Computed values

[r2SCAN+rVV10] HgZnSiTe4 (space group I-4): frequency of the lowest Γ-point optical mode = 41 cm-1, highest Γ-point phonon frequency including LO–TO splitting = 382 cm-1
[r2SCAN] KH2AsO4 (space group Fdd2): ρ_calc = 2.86 g/cc, energy above the convex hull of competing phases = -30 meV atom⁻¹, crystal binding energy relative to isolated atoms = 3.94 eV atom⁻¹; vs experiment: KH2AsO4 (I-42d): density = 2.87 g/cm³ (single crystal)
[r2SCAN+rVV10] Li2MgH4 (space group Pbam): ρ_calc = 1.07 g/cc, energy above the convex hull of competing phases = 21 meV atom⁻¹, crystal binding energy relative to isolated atoms = 2.43 eV atom⁻¹
[Boltzmann equation in PET-MAD, on a structure that the potential relaxed and DFT didn't] sodium iodate (space group Pnma), temperature: 300: directionally averaged lattice contribution to the thermal conductivity at 300 K (MLFF + BTE) = 1.83 W/(m·K), κL along the highest-κL direction (BTE, MLIP, 300 K) = 1.98 W/(m·K), lattice thermal conductivity along the least conductive direction at 300 K (BTE, machine-learned potential) = 1.75 W/(m·K), ratio of κL along the most conductive direction to that along the least conductive at 300 K (Boltzmann transport, ML interatomic potential) = 1.13, average lattice thermal conductivity without isotope scattering at 300 K from the Boltzmann transport equation with a machine-learned interatomic potential = 1.84 W/(m·K), mean relative phonon linewidth at 300 K (BTE, machine-learning potential) = 3.5 %
[r2SCAN] Li7Ba2Au (space group R3m): frequency of the lowest Γ-point optical mode = 21 cm-1, frequency of the highest optical mode at q = 0 neglecting LO–TO splitting = 353 cm-1, ν(Ba) for oscillation in unison with its own images = 46 cm-1
[r2SCAN+rVV10] Cs3LaI4Br2 (space group P2_1/c): wavenumber of the softest optical phonon = 12 cm-1, phonon ω_max = 164 cm-1
[r2SCAN+rVV10] PbInI5 (space group P4/n): ρ_calc = 5.24 g/cc, energy above the convex hull of competing phases = 45 meV atom⁻¹, crystal binding energy relative to isolated atoms = 2.48 eV atom⁻¹
[vdW-DF-cx] CsHI2Cl2 (space group Cm): cell volume per atom = 33.7 Å^3/atom